First-principles data

Q: What does r2SCAN meta-GGA give for the point defect v_O (q = 0) in KWO3 (space group No. 194)?
A: The vacancy-induced change in total magnetic moment is 0.00 Bohr magnetons.

Task: estimate the r2SCAN meta-GGA result for a neutral N vacancy in Ca3Al22N24 (space group P-3m1).
Answer: vacancy-induced change in total magnetic moment 0.15 Bohr magnetons